Computed values

DFT (r2SCAN) predicts that AgBr8CuGa2 (No. 5) has a mean separation ⟨d⟩ between copper and its 4 closest neighbors of 2.452 angstrom and a mean separation ⟨d⟩ between silver and its 4 closest neighbors of 2.697 angstrom. DFT (PBEsol) gives Ag3Cl6CuNa2 (No. 5) a mean separation ⟨d⟩ between copper and its 4 closest neighbors of 2.294 angstrom and a mean separation ⟨d⟩ between sodium and its 4 closest neighbors of 2.667 angstrom. hybrid DFT (HSE06) gives AgCuLa2Mg2P4 (No. 8) a mean separation ⟨d⟩ between copper and its 4 closest neighbors of 2.542 angstrom and a mean separation ⟨d⟩ between silver and its 4 closest neighbors of 2.630 angstrom. hybrid DFT (HSE06) gives AgCdCuGeS3Se (No. 1) a mean separation ⟨d⟩ between copper and its 4 closest neighbors of 2.358 angstrom. DFT (r2SCAN) gives Cu2S2Se2SnZn (No. 5) a mean separation ⟨d⟩ between copper and its 4 closest neighbors of 2.355 angstrom.